Computed values

Q: What does HSE06 ΔSCF on r²SCAN geometries give for an In atom (with a share of the trapped electrons; neighbours O at 2.13, 2.15, 2.21, 2.40 and 2.43 Å; nearest metal In at 2.84 Å; 3.62 Å from the defect) at interstitial H (charge -1; as a hydroxyl; nearest metals Zn at 2.4 Å, Zn at 2.5 Å, In at 2.6 Å, Zn at 3.0 Å and Ga at 3.4 Å) in amorphous form of InGaZnO4 (remark: not checked against measurements; a learned potential made the glass; metals trap two of the electrons, and in HSE06 such forms are almost never as stable as charge +1; without the cell's charged background, about 0.2 eV higher per unit of positive charge)?
A: The EB(In 3d) − ⟨EB(In 3d, defect-free film)⟩ is -0.37 eV.